Formula & Symmetry & System & Theory & Remark & Surface energy [J/m²] \\
\hline
monoclinic Hf2V2C3(001) surface & C2/m, monoclinic & 5.0 Å slab & hybrid DFT (HSE06) & doubtful: it includes the strain energy of another functional's geometry & 2.62 \\
hexagonal Mg3YCu3(0001) surface & P63/m, hexagonal & 10.9 Å slab & HISS & doubtful: it includes the strain energy of another functional's geometry & 1.07 \\
hexagonal Zr3PtCu2Al3(10-10) surface & P-62m, hexagonal & 11.4 Å slab & HSE12s & doubtful: it includes the strain energy of another functional's geometry & 2.16 \\
trigonal CoAuIn(11-20) surface & P3m1, trigonal & 4.4 Å slab & DFT (PBEsol) & - & 0.84 \\
Fe3Ni4Ga & I4/mmm & (100) surface, 8.8 Å film & DFT (PBEsol) & - & 2.45 \\
tetragonal V2RhPd2(110) surface & I4/mmm, tetragonal & 7.6 Å slab & DFT (LDA) & doubtful: it includes the strain energy of another functional's geometry & 2.76 \\
Fr5AuBr4 & I4/mmm & (100) surface, 10.3 Å film & hybrid DFT (HSE06) & - & 0.15 \\
BaLaNiRuO6 & I-4 & (100) surface, 5.5 Å film & PET-OMat-S (machine-learned potential) & - & 0.85 \\
rhombohedral KLaSSe(11-20) surface & R3m, rhombohedral & 8.6 Å slab & r2SCAN+SOC & doubtful: it includes the strain energy of another functional's geometry & 0.66 \\
orthorhombic La3Al2Sn2(100) surface & Immm, orthorhombic & 8.8 Å slab & DFT (PBEsol) & - & 1.09 \\
tetragonal Al2CS(110) surface & I-42d, tetragonal & 8.9 Å slab & WC & doubtful: it includes the strain energy of another functional's geometry & 1.61 \\
orthorhombic In2GaSb3(010) surface & Imm2, orthorhombic & 6.8 Å slab & DFT (r2SCAN) & - & 0.51 \\